1. Cs₆OBr₄ (space group R3̄c): DFT (PBEsol) density 4.127 g/cm³, mean distance to the nearest neighbour 3.119 Å, lattice constant a 13.55 Å, lattice constant c 17.20 Å, mean distance from Br to its 6 nearest neighbours 3.629 Å
2. NaLiCr₂F₈ (space group Immm): DFT (PBEsol) density 3.344 g/cm³, mean distance to the nearest neighbour 1.929 Å, lattice constant a 6.055 Å, lattice constant b 6.562 Å, mean distance from Li to its 6 nearest neighbours 2.114 Å, mean distance from Na to its 6 nearest neighbours 2.215 Å
3. K (space group Im-3m): DFT (PBEsol) density 0.917 g/cm³ [measured: density 0.87 g/cm³ (cubic)]
4. Ag₄AlGa₃O₄Se₄ (space group R3m): PBE+D3(BJ) density 6.451 g/cm³, mean distance to the nearest neighbour 2.362 Å, lattice constant a 6.068 Å, lattice constant c 25.37 Å, mean distance from Al to its 3 nearest neighbours 1.823 Å, mean distance from Ga to its 3 nearest neighbours 1.937 Å
5. Cu₂ZnSnSe₃S (space group P1): DFT (PBEsol) density 5.506 g/cm³, mean distance to the nearest neighbour 2.347 Å, lattice constant a 5.591 Å, lattice constant b 5.595 Å, lattice constant c 6.836 Å, mean distance from S to its 4 nearest neighbours 2.330 Å
6. CsZnBAsPO₈ (space group P1): DFT-LDA density 4.006 g/cm³, mean distance to the nearest neighbour 1.677 Å, lattice constant a 7.499 Å, lattice constant b 7.772 Å, lattice constant c 7.968 Å, mean distance from P to its 4 nearest neighbours 1.541 Å
7. La4HfZr3O14 (space group R-3m): DFT (PBE) density 6.403 g/cm³, mean distance to the nearest neighbour 2.175 Å, lattice constant a 7.672 Å, lattice constant c 18.80 Å, mean distance from Zr to its 6 nearest neighbours 2.115 Å, mean distance from Hf to its 6 nearest neighbours 2.104 Å
8. Ta₂Mo₂S₅Se₃ (space group Pm): PBE+D3(BJ) density 6.917 g/cm³, mean distance to the nearest neighbour 2.454 Å, lattice constant a 5.676 Å, lattice constant b 3.281 Å, lattice constant c 12.26 Å, β of the conventional cell 90.73 °
9. MgGeAs2 (space group I-42d): r2SCAN meta-GGA density 4.158 g/cm³, mean distance to the nearest neighbour 2.482 Å, lattice constant a 5.957 Å, lattice constant c 11.11 Å, mean distance from Mg to its 4 nearest neighbours 2.612 Å
10. rhombohedral perovskite LaAlO₃: DFT (PBEsol) density 6.583 g/cm³, mean distance to the nearest neighbour 2.016 Å, lattice constant a 5.353 Å, lattice constant c 13.05 Å, mean distance from La to its 3 nearest neighbours 2.482 Å [measured: density 6.51 g/cm³ (rhombohedral perovskite), a = 3.792 Å (pseudocubic perovskite, single crystal, pseudocubic cell)]
11. SnSi₂Ge₃ (space group Cmc2₁): DFT (PBEsol) density 4.663 g/cm³, mean distance to the nearest neighbour 2.432 Å, lattice constant a 12.07 Å, lattice constant b 6.976 Å, lattice constant c 6.642 Å, mean distance from Si to its 4 nearest neighbours 2.401 Å
12. ordered Bi₂Se₂.₅S₀.₅ (space group Pm): PBE+D3(BJ) density 7.541 g/cm³, mean distance to the nearest neighbour 2.861 Å, lattice constant a 7.140 Å, lattice constant b 4.122 Å, lattice constant c 9.739 Å, β of the conventional cell 104.1 °